1. Si40O40N18C10H14 model of amorphous SiOCN with 11 at.% hydrogen, reaction Si-C + HBr → Si-Br + H-C of one molecule with one Si-C bond, at a representative 1.88 Å Si–C bond, attacked Si coordinated by 2 O, 1 N and 1 C, leaving C by 2 H and 2 Si at 106°, 106° and 129° to the bond: r2SCAN+rVV10 (remark: this method missed its lab check on reaction energies; the glass is a bond-switching model) change in Gibbs free energy on reaction at 1 bar per gaseous species and 25 °C 1.56 eV, change in Gibbs free energy on reaction at 1 bar per gaseous species and 400 °C 2.16 eV, change in Gibbs free energy on reaction at 1 bar per gaseous species and 900 °C 2.93 eV
2. TiAl (P4/mmm), interstitial Br, most stable site, Br next to 2 Al and 4 Ti, host Al displaced off the lattice sites, Br taken from Br2 gas: r2SCAN (remark: not checked against measurements; run without spin, though r2SCAN would give the crystal moments) heat of solution without zero-point correction 3.93 eV, zero-point-corrected energy of solution ΔE_sol 3.97 eV